In-Ga-Zn oxide (amorphous, 1:1:2 metal atomic ratio), Zn atom (bonded to 5 O; 3.86 Å from the defect) at an O vacancy with one H 2.2 Å away (charge -1; as H on metal; the missing O was bonded to 2 Ga and 1 Zn; the metals nearest to the vacant site are Ga at 1.6 Å, Zn at 1.7 Å, Ga at 2.7 Å, Zn at 3.1 Å and Zn at 3.2 Å)
functional: LAK on r2SCAN geometries
remark: such values missed their lab check; a learned potential made the glass; metals trap two of the electrons, and in HSE06 such forms are almost never as stable as charge +1; includes a lasting rearrangement of the glass
electric quadrupole interaction constant C_Q(⁶⁷Zn): 21.2 MHz

WSSe (S-W-Se upward) atop WSSe (Se-W-S upward) in the stacking halfway from AbA BcB to AbA CaC, ε_xx = ε_yy = +4%, atomic planes listed from the bottom, A/B/C for anions and a/b/c for cations
functional: optB86b-vdW
remark: not checked against measurements; sensitive to the choice of valence shells
ΔE relative to AbA BcB stacking: 18.18 meV per unit cell
vertical separation between the closest atomic planes of neighboring layers: 3.091 Å

hexagonal AlN (#186), Ge on Al's site at the perfect basal screw dislocation, Burgers vector 1/3⟨11-20⟩, line along ⟨11-20⟩, core structure: shuffle set, in the middle of a six-membered ring, one defect per 12.4 Å of line
functional: DFT (r2SCAN)
nearest-neighbour distance of Ge in the bulk, charge state +1: 1.87 Å
Löwdin atomic charge on Ge in the bulk (q = +1): 1.27 e

In-Ga-Zn oxide (amorphous, 5:1:6 metal atomic ratio), Zn atom (bonded to 4 O at 1.93 to 2.02 Å), quenched structure 7, no defects
functional: LAK on r2SCAN geometries
remark: such values missed their lab check; a learned potential made the glass
electric quadrupole interaction constant C_Q(⁶⁷Zn): 25.9 MHz

Hf diffusion along the coincidence interface of Cu(111) with bcc Ta(110), matched at 14:10 surface cells, rotated by 10.2°, Ta strained by 3.1% and -2.7%
functional: RPBE
remark: the same calculation in r2SCAN missed its lab check; an idealized interface
sum of migration energy along [-101] and any defect formation energy: 1.48 eV
sum of migration energy along [1-21] and any defect formation energy: 1.48 eV
minimum activation energy over directions, referenced to bulk diffusion: 0.03 eV
difference between grain-boundary and bulk activation energies plus segregation energy (lowest-barrier direction): -0.35 eV

Dy2O3 (Ia-3), Rh on Dy's site, on the 8a site with 6 O neighbours at a mean 2.28 Å
functional: G0W0@r2SCAN + r2SCAN relaxation energies
remark: less sure for a partly filled d or f shell; the host's gap may be too narrow; not converged with the cell's size; not checked against measurements
E(1+/0) - E_VBM: 2.04 eV
E(0/1−) - E_VBM: 3.96 eV

hydroxylated monoclinic ZrO2(001), with 7.5 bridging OH per nm², band of the bend of OH bonded to two Zr (the 4th highest in wavenumber of 4 such; one mode per cell) at the reacting site after the step O-H* + MoO2Cl2 → O-MoO2Cl* + HCl, 1.1 nm² cell
functional: r2SCAN+rVV10
remark: the product may have lower forms; less sure, as it couples to atoms that were held
contribution of the assigned motion to the band: 74 %

entrance-channel complex of the gas-phase WHF5 + AlH3 → WH2F4 + AlH2F exchange reaction, multiplicity: singlet
functional: ωB97M-V//ωB97X-D3(BJ)
remark: not checked against measurements
H_rel (298 K, separated reactants as zero): -92.4 kJ mol⁻¹

amorphous indium-zinc oxide (1:5 In:Zn), Zn atom (bonded to 4 O; 3.07 Å from the defect) at interstitial H (charge +1; as a hydroxyl; nearest metals Zn at 2.3 Å, Zn at 2.4 Å, Zn at 2.5 Å, Zn at 2.6 Å and Zn at 3.1 Å)
functional: LAK on r2SCAN geometries
remark: such values missed their lab check; a learned potential made the glass
electric quadrupole interaction constant C_Q(⁶⁷Zn): 10.2 MHz

pristine (001) facet of m-HfO2, surface Hf atom (bonded to 4 O, and to C of the adsorbate; 0.8 Å below the adsorbate-free surface's top heavy atom) beside reacted AlEt3 (split into C4H10Al (on Hf and O) and C2H5 (on Hf)), coverage = 0.95/nm2
functional: r2SCAN on r2SCAN+rVV10 geometries
remark: the surface is metastable, as it has a lower form; other products may be lower
Hf Bader charge (ground state): 2.49 e
final-state Bader charge of Hf, including the core-hole charge: 2.58 e

α-cristobalite SiO2(101) with a single-silanol density of 4.9 nm⁻², reaction O-H* + Si(OEt)4 + MeNH2 → O-Si(OEt)3* + EtOH + MeNH2 (first ligand exchange), 1.63 nm² surface cell
functional: r2SCAN+rVV10
top of the slab's occupied states referenced to vacuum before the step: -8.31 eV
lowest unoccupied energy level of the starting slab with respect to vacuum: -1.60 eV
highest occupied orbital energy E_HOMO of the reacted slab (vacuum level at zero, any gaseous product desorbed): -7.03 eV
vacuum-aligned lowest empty level of the slab after reaction and purge of any gaseous product: -0.87 eV

layered hexagonal phase of GaN with an iron cation fraction of 4.17%, constrained to stay flat, fully relaxed Ga46Fe2N48 supercell, one special quasi-random structure
functional: HSE06 on r2SCAN+rVV10 geometries
remark: not checked against measurements
energy difference from the wurtzite phase, E − E_wurtzite: 472.1 meV per formula unit

cubic Mg3CdTe4 (#215), P_Mg defect, atomically ordered alloy
functional: hybrid DFT (HSE06)
most positive thermodynamically stable charge state: 2 e

CuAu-I ordered InGaAs2, (C_As–Sn_In) defect complex, In and Ga in alternate (001) planes (the real alloy is mostly random), charge 0, atom: C with 2 Ga at 2.07 Å, 1 Sn at 2.21 Å and 1 In at 2.29 Å, part of the defect
functional: PBEsol ΔSCF on r2SCAN geometries
remark: such values missed their lab check; one k-point can split like atoms by about 0.3 eV
ΔE_B(C 1s) relative to C_As (q = -1): 0.57 eV

amorphous indium-zinc oxide (1:3 In:Zn), In atom (bonded to 5 O; 2.87 Å from the defect) at interstitial H (charge -1; as a hydroxyl; nearest metals Zn at 2.5 Å, Zn at 2.6 Å, Zn at 2.7 Å, Zn at 2.7 Å and In at 2.9 Å)
functional: DFT (r2SCAN)
remark: such values missed their lab check, which had only other elements; a learned potential made the glass; it may ionize in a larger cell; metals trap two of the electrons, and in HSE06 such forms are almost never as stable as charge +1; includes a lasting rearrangement of the glass
C_Q(¹¹⁵In): -154 MHz
electric field gradient asymmetry parameter: 0.27

barium-doped tetragonal Hf0.75Zr0.25O2 (space group P42/nmc) with Ba on 6.25% of its cation sites and compensating vacancies on 3.12% of its O sites, fully relaxed Hf23Zr7Ba2O62 supercell, one special quasi-random structure
functional: DFT (LDA)
remark: the same calculation in r2SCAN+rVV10 missed its lab check; the tetragonal cell is distorted, and is tetragonal only on average; linear only in small fields
mean strain-clamped static permittivity, electronic plus ionic: 32.2
lowest eigenvalue of the clamped static dielectric tensor: 25.1
middle principal static relative permittivity at fixed strain: 28.5
largest principal static ε_r at constant strain: 42.9